Cu2Ni7 (P-31m), at 12 GPa by v2-sregTM → net magnetic moment 0.42 μB/atom
HNiOF (R3m), spins parallel by PBEsol → net magnetic moment 0.50 μB/atom
W3VO8 (Immm) by PBEsol → net magnetic moment 0.05 μB/atom
O3-lithium chromium oxide by WC (remark: not the ground state) → net magnetic moment 0.75 μB/atom
PuAl2 (Fd-3m) by LDA (remark: not the ground state) → net magnetic moment 1.80 μB/atom
CoCr4Zr (P4/mmm) by PBEsol (remark: doubtful) → net magnetic moment 0.25 μB/atom
CrCdKBr6 (P312), -1% biaxial strain in the (0001) plane by LDA → net magnetic moment 0.33 μB/atom
SnMn3STe3 (P3m1) by r2SCAN → net magnetic moment 1.88 μB/atom